Computed values

At the PBEsol+DMFT level, tetragonal TaNi4Al3 in No. 123 shows a largest local d moment surviving at long times in the paramagnet of 0.076 μB, a largest instantaneous d-electron local moment of 0.998 μB and an effective mass enhancement of 1.165.

At the DFT (PBEsol) level, monoclinic Ti2CN in No. 12 (+3% [100] uniaxial strain) shows an average volume per atom of 10 Å^3/atom.

According to HISS, hexagonal Sr2NiCuP2 in No. 187 has an average DOS within approximately ±0.2 eV of the Fermi level of 0.176 states/eV per atom, a Hill shear modulus of 43.51 GPa, a Young's modulus (Voigt–Reuss–Hill average) of 110.1 GPa, a stiffness matrix element C11 of 149.8 GPa, a stiffness matrix element C12 of 71.54 GPa and a stiffness matrix element C13 of 36.47 GPa.

At the hybrid DFT (HSE06) level, LaAgSbF in P4/nmm (-3% uniaxial strain along [001]) shows a calculated minimum direct band gap of 0.281 eV.

At the PET-OMat-S (machine-learned potential) level, orthorhombic MnFe14Co in No. 65 (-0.5% [100] uniaxial strain) shows an average volume per atom of 11 Å^3/atom.

At the DFT (PBEsol) level, tetragonal La3Mg4Sc in No. 123 shows an average DOS within approximately ±0.2 eV of the Fermi level of 1.041 states/eV per atom.

At the DFT (PBEsol) level, orthorhombic HgSnAs2 in No. 43 shows a lattice constant a of 8.654 Å, a b lattice parameter of 8.659 Å, a cell length c of 12.06 Å, a crystallographic density Dx of 6.898 g/cc and a mean nearest-neighbour (NN) spacing of 2.636 Å.

According to hybrid DFT (HSE06), tetragonal BaCaCuZn4Ge3 in No. 115 (-1.5% equibiaxial strain in (001)) has an average DOS within approximately ±0.4 eV of the Fermi level of 0.256 states/eV per atom, an elastic strain energy of 2.676 meV atom⁻¹ and an average in-plane normal stress (+ tensile, − compressive) of -1.599 GPa.